Simulation summary

| compound | symmetry | case | theory | remark | result |
|---|---|---|---|---|---|
| amorphous MoO3 with 4.1 OH per nm² (a model of molybdenum's native oxide) | - | RuO4 adsorbed, 1.46 nm² cell | transition-state theory on optB88-vdW//r²SCAN+rVV10 | not checked against measurements; one patch of a glass that a learned potential made | Arrhenius activation energy Ea,des for desorption of the intact molecule, T = 250 °C 0.43 eV; log10 of the rate constant for non-dissociative desorption in s⁻¹ at 150 °C 10.5; log10 of the rate constant for non-dissociative desorption in s⁻¹ at 250 °C 11.5; log10 of the rate constant for non-dissociative desorption in s⁻¹ at 350 °C 12.1; log10 of the rate constant for non-dissociative desorption in s⁻¹ at 450 °C 12.6 |
| amorphous In-Ga-Zn oxide (In:Ga:Zn = 4:1:1) | - | In atom (bonded to 5 O at 2.05 to 2.27 Å), defect-free, quenched sample 3 | r²SCAN with semicore states | such values missed their lab check, which had only other elements; a learned potential made the glass | C_Q (e²qQ/h) of ¹¹⁵In -132 MHz |
| sublimation Hf2(C6H15NSi)2(NMe2)4(s) → Hf2(C6H15NSi)2(NMe2)4(g) (C6H15NSi has SMILES CC(C)(C)[Si](C)(C)[N-2]) | - | 2 formula units per primitive cell of the P21/c molecular crystal | r²SCAN+rVV10//rev-vdW-DF2 | the same calculation in rev-vdW-DF2 missed its lab check on differences between like compounds | static energy of sublimation ΔE_sub, phonons and molecular vibrations excluded 162.6 kJ/mol; sublimation enthalpy at 298 K, estimated as the static lattice energy magnitude minus 2RT 157.7 kJ/mol |
| pristine Ir(111) | - | Si atom (in C3H9Si; bonded to 3 C, and to Ir of the surface) of the adsorbed product of the step SiHMe3 → SiMe3* + H*, θ = 0.98 nm⁻² | RPBE ΔSCF on r²SCAN+rVV10 geometries | not checked against measurements; the product may have lower forms | core-level Si 2p3/2 binding-energy shift (relative to Si bonded to H and 3 C in gaseous SiHMe3, after adding the adsorbate-free surface's work function) -1.68 eV |
| amorphous In-Ga-Zn oxide (In:Ga:Zn = 1:3:6) | - | O atom (bonded to 2 In, 1 Ga and 1 Zn; 3.03 Å from the defect) at an O vacancy holding one H (charge +1; as H on metal; the missing O was bonded to 1 In, 2 Ga and 1 Zn; nearest metals Ga at 1.8 Å, Zn at 1.9 Å, In at 2.6 Å, Ga at 2.9 Å and Ga at 3.3 Å) | LAK on r²SCAN geometries | such values missed their lab check; a learned potential made the glass; includes a lasting rearrangement of the glass; the sign means little, as η is near 1 | ¹⁷O QCC (C_Q) 3.98 MHz |
| otherwise clean Ge(001)-2×1 with one B atom as the first atom's dimer partner | - | reaction H* + H* → H2(g) (recombinative desorption) at neighbouring atoms of two dimers in one row (Ge-H and Ge-H), surface cell area 2.56 nm² | r²SCAN+rVV10 | - | zero-point correction to the activation barrier -0.11 eV; ZPE(separated products) − ZPE(initial state) -0.13 eV |
| quartz (SiO2) | P3_221 | V_Si–Hf_Si pair, charge 0, atom: O with 1 Si at 1.60 Å and 1 Hf at 2.05 Å, 1.7 Å from the defect | r²SCAN ΔSCF | such values missed their lab check | O 1s core-level shift (CLS) referenced to the ideal bulk crystal -1.88 eV; initial-state contribution to the O 1s core-level shift relative to the perfect crystal -1.24 eV; final-state term of the O 1s CLS (referenced to the defect-free bulk) -0.64 eV |
| near-interface H interstitial in Al2O3/Si(001) | - | 6.4 Å into the amorphous Al2O3 from interface 2, the lower (001) face of Si against Al2O3, bonded to 1 O at charge +1, bonded to 2 Al at charge -1 | HSE | one site in one model; this method missed its lab check; includes rebonding | ΔQ between the relaxed geometries of charge states +1 and -1 7.2 amu^½ Å |
| alpha-Al2O3 | - | Rh_Al, 1 × 10²⁰ neutral defects per cubic centimeter | HSE06 (partly with r²SCAN force constants) + T-matrix and Boltzmann transport | the same calculation in r2SCAN missed its lab check | mean phonon-defect scattering rate at 2 THz (mass perturbation only) 0.75 ns⁻¹; mean phonon-defect scattering rate at 3 THz (mass perturbation only) 6.1 ns⁻¹; mean phonon-defect scattering rate at 4 THz (mass perturbation only) 45 ns⁻¹; mean phonon-defect scattering rate at 6 THz (mass perturbation only) 180 ns⁻¹; mean phonon-defect scattering rate at 8 THz (mass perturbation only) 79 ns⁻¹; mean phonon-defect scattering rate at 12 THz (mass perturbation only) 41 ns⁻¹ |
| Al(111)/wz-Al0.67Sc0.33N(0001)/Al(111) heterostructure under short-circuit conditions | - | 8 cation planes thick, ordered alloy with zigzag chains of the rarer cation, fcc Al strained to fit the film, abrupt single-domain model, with 1/3 N removed for each outermost cation at its top interface, polarized toward the top interface, at the interface that the polarization points away from | r²SCAN+rVV10 | not checked against measurements; an electrode reconstructed | N_contacts/A for N(film)–Al(electrode) 10.9 per nm²; length of the shortest contact between nitrogen in the film and aluminum in the electrode 1.93 Å; average contact length d_avg from nitrogen in the film to aluminum in the electrode 1.95 Å; N_contacts/A for Sc(film)–Al(electrode) 14.5 per nm²; length of the shortest contact between scandium in the film and aluminum in the electrode 2.95 Å; average contact length d_avg from scandium in the film to aluminum in the electrode 3.24 Å |
| Hf on W's site beside an adatom of H in free-standing monolayer 2H-WSe2 | - | - | r²SCAN+rVV10 | - | ground-state charge for electron chemical potential at midgap -1 e |
| free-standing (111) slab of monoclinic (P21/c) HfO2 with 2 cation layers | - | each face losing 4 O per 49 Å² and gaining 2 F for every O lost | r²SCAN+rVV10 | not checked against measurements; it may have no barrier to the lower form; only metastable | surface stress along the 7.26 Å cell edge (tensile positive) -1.75 N/m; surface stress component perpendicular to the 7.26 Å axis (positive in tension) 0.30 N/m; shear surface stress along the 7.26 Å cell edge (absolute value) 0.84 N/m |